harmonic transition-state theory on r2SCAN+rVV10//rev-vdW-DF2 predicts that the reaction HCOOH* → HCOO* + H* on Rh(211) precovered with 1.7 acac per nm² (1.78 nm² cell, acac: acetylacetonate) (remark: the same calculation in rev-vdW-DF2 missed its lab check on clean surfaces' barriers; any barrier to entering the layer is left out; the slab's lower magnetic state isn't used) has a log10(reaction probability per collision from the gas) at 300 °C, site blocking by the layer ignored of 0.0. harmonic transition-state theory on RPBE//rev-vdW-DF2 predicts that the reaction Ru(dmpd)2* → Ru(CH3C(CH)CHC(CH2)CH3)(dmpd)* + H* on Ru(10-15) precovered with 5.9 O per nm² (1.69 nm² cell, dmpd: 2,4-dimethylpentadienyl) (remark: the layer rearranges into a higher form than its reference, and a lower one may exist; the search may have missed a lower arrangement of the layer; may be too fast, as any rise to the separated fragments isn't counted) has a log10(reaction probability per collision from the gas) at 300 °C, site blocking by the layer ignored of -19.6. harmonic transition-state theory on optB88-vdW//rev-vdW-DF2 predicts that the reaction Ir(MeCp)(chd)* → Ir(cyclo[C(CH2)CHCHCHCH])(chd)* + H* on Ir(211) precovered with 7.7 NH per nm² (1.82 nm² cell, chd: 1,3-cyclohexadiene) (remark: the same calculation in rev-vdW-DF2 missed its lab check on clean surfaces' barriers; may be too fast, as any rise to the separated fragments isn't counted) has a log10(reaction probability per collision from the gas) at 300 °C, site blocking by the layer ignored of -0.3. harmonic transition-state theory on RPBE//rev-vdW-DF2 gives the reaction Ni(CH2CHCH2)(Cp)* → Ni(CH2CHCH2)* + (Cp)* on Al/Ni-terminated NiAl(110) precovered with 5.3 CH3 per nm² (periodic surface cell of 0.94 square nanometres) (remark: the saddle has no imaginary mode on a rigid slab; a lower path may have been missed; DFT didn't follow the whole path; may be too fast, as any rise to the separated fragments isn't counted) a log10(reaction probability per collision from the gas) at 300 °C, site blocking by the layer ignored of -25.6. harmonic transition-state theory on optB88-vdW//rev-vdW-DF2 predicts that the reaction Ru(C6H6)(chd)* → Ru(cyclo[CH2CHCHCHCHCH])(C6H6)* + H* on Al-terminated RuAl(100) precovered with 6.2 CH3 per nm² (1.61 nm² cell, chd: 1,3-cyclohexadiene) (remark: the same calculation in rev-vdW-DF2 missed its lab check on clean surfaces' barriers; any barrier to entering the layer is left out; may be too fast, as any rise to the separated fragments isn't counted) has a log10(reaction probability per collision from the gas) at 300 °C, site blocking by the layer ignored of -3.3. harmonic transition-state theory on r2SCAN+rVV10//rev-vdW-DF2 gives bond scission in SiH3N(CH3)2* giving N(CH3)2* and SiH3* on the Si-terminated (10-12) facet of NbSi2 bearing 13.7 Si adatoms per nm² (periodic surface cell of 1.53 square nanometres) (remark: the same calculation in rev-vdW-DF2 missed its lab check on clean surfaces' barriers; the layer has a lower arrangement that the search missed; the surface itself rearranges) a log10 of the reactive sticking coefficient at 300 °C of -1.2. harmonic transition-state theory on RPBE//rev-vdW-DF2 predicts that the elementary step SiFI3* → SiI3* + F* on Si-terminated MoSi2(10-11) (hexagonal phase) has a log10 of the reactive sticking coefficient at 300 °C of -17.5. harmonic transition-state theory on r2SCAN+rVV10//rev-vdW-DF2 predicts that the elementary step WO2Cl2* → WOCl2* + O* on the Si termination of tetragonal WSi2(112) at 7.2 nm⁻² H precoverage (periodic surface cell of 1.24 square nanometres) (remark: the same calculation in rev-vdW-DF2 missed its lab check on clean surfaces' barriers; may be too fast, as any rise to the separated fragments isn't counted) has a log10(reaction probability per collision from the gas) at 300 °C, site blocking by the layer ignored of 0.0. harmonic transition-state theory on RPBE//rev-vdW-DF2 gives the reaction AlH3(N(CH3)3)* → AlH2(N(CH3)3)* + H* on Al-terminated Al3Ti(110) precovered with 7.1 Br per nm² (periodic surface cell of 1.4 square nanometres) (remark: the layer has a lower arrangement that the search missed; the surface itself rearranges; the layer rearranges into a higher form than its reference, and a lower one may exist; the search may have missed a lower arrangement of the layer; may include a further rebuilding of the surface; may be too fast, as any rise to the separated fragments isn't counted) a log10(reaction probability per collision from the gas) at 300 °C, site blocking by the layer ignored of -12.4. harmonic transition-state theory on r2SCAN+rVV10//rev-vdW-DF2 gives the reaction AlCl3* → AlCl2* + Cl* on Al-terminated Al3Ta(110) precovered with 8.6 CH3 per nm² (1.4 nm² cell) (remark: the same calculation in rev-vdW-DF2 missed its lab check on clean surfaces' barriers; the layer has a lower arrangement that the search missed; any barrier to entering the layer is left out; no saddle was found on the path; may be too fast, as any rise to the separated fragments isn't counted) a log10(reaction probability per collision from the gas) at 300 °C, site blocking by the layer ignored of -10.6. harmonic transition-state theory on RPBE//rev-vdW-DF2 predicts that the elementary step CO* → C* + O* on a NiSi(111) slab exposing both Ni and Si and precovered with 8.6 CO/nm² (periodic surface cell of 1.16 square nanometres) (remark: the barrier may be far too high, as the path may not begin at the reactant's lowest pose; the surface itself rearranges; the layer rearranges into a higher form than its reference, and a lower one may exist) has a log10(reaction probability per collision from the gas) at 300 °C, site blocking by the layer ignored of -17.9. harmonic transition-state theory on RPBE//rev-vdW-DF2 predicts that CH3CH(CH3)OH* → CH3CH(CH3)O* + H* on Mo(110) already carrying 4.5 × 10¹⁴ N(CH3)2/cm² (periodic surface cell of 1.12 square nanometres) (remark: the layer rearranges into a higher form than its reference, and a lower one may exist; any barrier to entering the layer is left out; may be too fast, as any rise to the separated fragments isn't counted) has a log10(reaction probability per collision from the gas) at 300 °C, site blocking by the layer ignored of -20.0.